DFT results

crystal & space group & method & result \\
\hline
triclinic NaMnB2O5 & No. 2 & r2SCAN+U & density 2.93 g/cm³; energy above competing phases 27 meV/atom \\
tetragonal Ca3Fe2O6 & No. 139 & GGA-PBE & computed band gap 0.98 eV \\
tetragonal BeCN2 & No. 119 & r²SCAN & electronic permittivity by r2SCAN 3.51 \\
Tc2GaC & P63/mmc & r²SCAN & shear modulus 67 GPa; Young's modulus 181 GPa \\
monoclinic Hg3S2 & No. 15 & HSE06+D3 & formation energy -0.17 eV/atom \\
monoclinic Cd3Se3I4 & No. 6 & HSE & formation energy -0.56 eV/atom \\
rhombohedral CsLuO2 & No. 166 & r²SCAN & formation energy -2.85 eV/atom \\
NbBr3 & Pmmn & r2SCAN+D4 & formation energy -1.06 eV/atom \\